r²SCAN with HSE06 band edges predicts that the Mg_Y defect in strontium yttrate (SrY2O4) (space group Cmcm, no. 63) (under the most favorable growth conditions for the defect) has a formation energy E_f of the defect with charge +1 for a Fermi level at the top of the valence band of 1.39 eV, a formation energy E_f of the defect with charge 0 for a Fermi level at the top of the valence band of 1.59 eV and a formation energy E_f of the defect with charge -1 for a Fermi level at the top of the valence band of 2.94 eV.